At the GGA-PBE level, monoclinic CoPtPd2Si4 (Pm, No. 6) shows a volume of 14 Å³/atom.